Simulation summary

AgCaTeI [No. 12]
functional: SevenNet-l3i5+D3(BJ) (machine-learned potential)
atomic volume: 31.3 Å³ per atom

SnCdCu<sub>2</sub>Se<sub>3</sub>Te [No. 1], Nb substitutional on Sn (Nb<sub>Sn</sub>), site fraction 1/5
functional: r2SCAN meta-GGA
unit cell dimension a: 5.950 Å
b: 5.951 Å
lattice constant c: 7.154 Å
⟨d<sub>NN</sub>⟩ (dopant site, 4-fold coordination): 2.534 Å
lattice volume change on a per-atom basis: -0.636 %